1. CaRhO3 [C2/m, #12]: DFT (r2SCAN) average surface energy γ_avg of the Wulff particle 0.89 J m-2, area fraction of the dominant facet family in the Wulff shape 37 %, ECS flatness 1.24, elongation of the equilibrium crystal shape 1.23, sphericity (Wulff construction) 0.91, formation energy of a 5 nm nanoparticle -1.685 eV/atom
2. Y4Si3 [I-43d, #220], face: (1 0 0): r2SCAN+rVV10 average surface energy γ_avg of the Wulff particle 1.49 J m-2, ECS flatness 1, elongation of the equilibrium crystal shape 1, sphericity (Wulff construction) 0.98, formation energy of a 5 nm nanoparticle -0.570 eV/atom, {100} Wulff area fraction 16 %
3. Ta8SeS [Cm, #8]: DFT (r2SCAN) average surface energy γ_avg of the Wulff particle 0.68 J m-2, area fraction of the dominant facet family in the Wulff shape 77 %, ECS flatness 6.02, elongation of the equilibrium crystal shape 1.11, sphericity (Wulff construction) 0.54, formation energy of a 5 nm nanoparticle -0.141 eV/atom
4. Hf2AlN MAX phase [P6_3/mmc, #194]: DFT (r2SCAN) average surface energy γ_avg of the Wulff particle 1.94 J m-2, area fraction of the dominant facet family in the Wulff shape 35 %, ECS flatness 1, elongation of the equilibrium crystal shape 1.32, sphericity (Wulff construction) 0.94, formation energy of a 5 nm nanoparticle -0.928 eV/atom
5. La3AuN [Pnma, #62]: DFT (r2SCAN) average surface energy γ_avg of the Wulff particle 0.89 J m-2, area fraction of the dominant facet family in the Wulff shape 18 %, ECS flatness 1.05, elongation of the equilibrium crystal shape 1.04, sphericity (Wulff construction) 0.97, formation energy of a 5 nm nanoparticle -0.853 eV/atom
6. BaNiC2 [P4/nmm]: DFT (PBEsol) average surface energy γ_avg of the Wulff particle 0.54 J m-2, area fraction of the dominant facet family in the Wulff shape 74 %, ECS flatness 1, elongation of the equilibrium crystal shape 1.95, sphericity (Wulff construction) 0.82, formation energy of a 5 nm nanoparticle 0.103 eV/atom
7. molybdenum tetraboride (MoB4) [P6_3/mmc, #194]: DFT (r2SCAN) average surface energy γ_avg of the Wulff particle 3.19 J m-2, area fraction of the dominant facet family in the Wulff shape 41 %, ECS flatness 1, elongation of the equilibrium crystal shape 1.46, sphericity (Wulff construction) 0.94, formation energy of a 5 nm nanoparticle -0.052 eV/atom
8. ScZr3N4 [Pm-3m], face: (3 1 1): DFT (r2SCAN) average surface energy γ_avg of the Wulff particle 1.54 J m-2, area fraction of the dominant facet family in the Wulff shape 100 %, ECS flatness 1, elongation of the equilibrium crystal shape 1, sphericity (Wulff construction) 0.81, formation energy of a 5 nm nanoparticle -1.854 eV/atom
9. FeB-type hafnium monosilicide: DFT (r2SCAN) average surface energy γ_avg of the Wulff particle 1.81 J m-2, area fraction of the dominant facet family in the Wulff shape 38 %, ECS flatness 1.04, elongation of the equilibrium crystal shape 1.18, sphericity (Wulff construction) 0.92, formation energy of a 5 nm nanoparticle -0.608 eV/atom
10. Sc3Hf2N5 [I4/mmm]: r2SCAN+rVV10 average surface energy γ_avg of the Wulff particle 1.82 J m-2, ECS flatness 1.05, elongation of the equilibrium crystal shape 1, sphericity (Wulff construction) 0.81, formation energy of a 5 nm nanoparticle -2.030 eV/atom
11. Y2Pd [Pnma, #62]: DFT (r2SCAN) average surface energy γ_avg of the Wulff particle 1.13 J m-2, area fraction of the dominant facet family in the Wulff shape 26 %, ECS flatness 1.02, elongation of the equilibrium crystal shape 1.04, sphericity (Wulff construction) 0.96, formation energy of a 5 nm nanoparticle -0.398 eV/atom
12. Nb2N3 [P-4m2, #115]: DFT (r2SCAN) average surface energy γ_avg of the Wulff particle 1.69 J m-2, area fraction of the dominant facet family in the Wulff shape 34 %, ECS flatness 1.12, elongation of the equilibrium crystal shape 1, sphericity (Wulff construction) 0.94, formation energy of a 5 nm nanoparticle -0.976 eV/atom